Simulation summary

substitutional F on the O site in amorphous In-Zn-O (In:Zn = 2:1) (O site originally coordinated by three In at 2.09, 2.22 and 2.25 Å and one Zn at 2.47 Å) was studied in DD-PBE0 (remark: a learned potential made the glass; not checked against measurements; one site in one model; includes a lasting rearrangement of the glass), where its Fermi level, counted upwards from the conduction band minimum, at which the ion takes two electrons and parts into a neutral O vacancy and a distant ion (charge +1) equals 0.32 eV. Within HSE06 (relaxed in HSE06), Cl on O's site in amorphous Ga-Zn oxide (Ga:Zn = 2:1) (at an O site originally bonded to Ga at 1.83 Å, Ga at 1.84 Å, Zn at 2.02 Å) (remark: a learned potential made the glass; not checked against measurements; one site in one model; includes a lasting rearrangement of the glass) is found to have a Fermi level, counted upwards from the conduction band minimum, at which the ion takes two electrons and parts into a neutral O vacancy and a distant ion (charge +1) of 0.10 eV. Cl on O's site in amorphous InGaZnO4 of low density (5.24 g/cm³) (at an O site originally bonded to Zn at 1.99 Å, Zn at 2.00 Å, In at 2.05 Å, In at 2.16 Å) was studied in DD-PBE0 (remark: a learned potential made the glass; not checked against measurements; one site in one model; includes a lasting rearrangement of the glass), where its Fermi level, counted upwards from the conduction band minimum, at which the ion takes two electrons and parts into a neutral O vacancy and a distant ion (charge +1) equals -0.24 eV. Within DD-PBE0, one F atom replacing one O atom in amorphous In-Ga-Zn oxide (In:Ga:Zn atomic ratio 4:2:3) (mean of the values at the individual sites) (remark: a learned potential made the glass; not checked against measurements; some of the neutral vacancies are shallow in r2SCAN, and may ionise in a larger cell) is found to have a Fermi level, counted upwards from the conduction band minimum, at which the ion takes two electrons and parts into a neutral O vacancy and a distant ion (charge +1) of 0.31 eV. Within HISS, substitutional Cl on the O site in amorphous In-Zn-O (In:Zn = 1:3) (O site originally coordinated by three In (2.08, 2.11, 2.35 Å) and one Zn (2.15 Å)) (remark: a learned potential made the glass; not checked against measurements; one site in one model; includes a lasting rearrangement of the glass) is found to have a Fermi level, counted upwards from the conduction band minimum, at which the ion takes two electrons and parts into a neutral O vacancy and a distant ion (charge +1) of 0.04 eV. Within DD-PBE0, Cl on O's site in amorphous In-Ga oxide (In:Ga = 1:2) (at an O site originally bonded to Ga at 1.84 Å, Ga at 1.88 Å, In at 2.17 Å) (remark: a learned potential made the glass; not checked against measurements; one site in one model; may include the glass's own relaxation) is found to have a Fermi level, counted upwards from the conduction band minimum, at which the ion takes two electrons and parts into a neutral O vacancy and a distant ion (charge +1) of 0.21 eV. Within r²SCAN, one F atom replacing one O atom in amorphous In-Ga-Zn oxide (In:Ga:Zn atomic ratio 1:3:6) (where the host O atom was bonded to Zn at 2.15 Å and to In at 2.12, 2.29 and 2.41 Å) (remark: a learned potential made the glass; not checked against measurements; one site in one model) is found to have a Fermi level, counted upwards from the conduction band minimum, at which the ion takes two electrons and parts into a neutral O vacancy and a distant ion (charge +1) of 0.65 eV. Within HSE, one F atom replacing one O atom in amorphous In-Ga-Zn oxide (In:Ga:Zn atomic ratio 1:2:1) (O site originally coordinated by Ga (1.84 Å), Zn (1.92 Å) and In (2.10 Å)) (remark: a learned potential made the glass; not checked against measurements; one site in one model; includes a lasting rearrangement of the glass) is found to have a Fermi level, counted upwards from the conduction band minimum, at which the ion takes two electrons and parts into a neutral O vacancy and a distant ion (charge +1) of 0.77 eV.